Computed values

- (0001)-oriented α-Al2O3 with its surface hydroxylated to 15.3 bridging OH per nm², F atom (bonded to Ga; accepting an H bond from O; one of 3 alike) of intact adsorbed GaF3, coverage = 0.73/nm2: PBEsol ΔSCF on r2SCAN+rVV10 geometries (remark: its lab check passed, but had no case like this) core-level F 1s binding energy (from the vacuum level of the adsorbate-free surface, calibrated to one measured line) 689.66 eV
- α-cristobalite SiO2(101) slab with 4.9 Si-bound CH3 per nm² of surface, F atom (in FXe; bonded to Xe) of reacted XeF2 (split into CH3FXe (with CH3 from the slab, with no bond to the surface) and F (on Si)), coverage = 0.61/nm2: HSE06 ΔSCF on r2SCAN+rVV10 geometries (remark: its lab check passed, but had no case like this; other products may be lower) core-level F 1s binding energy (from the vacuum level of the adsorbate-free surface, calibrated to one measured line) 686.92 eV
- HfO2(-111) (monoclinic, hydroxylated, 2.3 terminal OH nm⁻² + 2.3 bridging OH nm⁻²), F atom (bonded to S; one of 5 alike) of intact adsorbed SF6, coverage = 0.76/nm2: HSE06 ΔSCF on r2SCAN+rVV10 geometries (remark: its lab check passed, but had no case like this; less sure, as electrons probably drifted into a level that the hole pulls down) core-level F 1s binding energy (from the vacuum level of the adsorbate-free surface, calibrated to one measured line) 694.14 eV